Task: estimate the HSE06 result for Ge on C's site in 4H-SiC (P63mc) (4H polytype, hexagonal (h) C site, charge +2, 2 unpaired electrons) (remark: its small supercell probably lowers the symmetry; rough, as its electronic state depends on the k-points; the force constants are rough).
Answer: stretching force constant between Ge and Si (the nearest Si) 16.1 eV/Å², stretching force constant between Ge and Si (the 2nd nearest Si) 9.8 eV/Å², stretching force constant between Ge and Si (the 3rd nearest Si) 11.5 eV/Å² and stretching force constant between Ge and Si (the 4th nearest Si) 9.5 eV/Å²